Computed values

TS2 structure on the Hf–O cleavage pathway of Hf(OH)3-OHf(OH)3 (a molecular model of HfO2) reacting with H3PO4 in water, no further explicit waters, etchant at 1 mol/L, a path on which the metal first binds the new group; at this point: H transfer | B3LYP-D4/C-PCM | Hf-O distance (bond to the leaving group): 1.988 Å | magnitude of the imaginary frequency: 542 cm-1
gas-phase ligand exchange between HfH(CH3O)3 and SiH4 to form HfH2(CH3O)2 and SiH3OCH3 | ωB97X-D3(BJ) | Hf-O distance (reacting bond in the first reactant): 1.92 Å | Hf-O Mayer bond order (reacting bond in the first reactant): 1.02 | Hirshfeld charge on the Hf in the first reactant: 0.79 e | Si-H distance (reacting bond in the second reactant): 1.48 Å | Si-H Mayer bond order (reacting bond in the second reactant): 0.96 | Hirshfeld charge on the Si in the second reactant: 0.29 e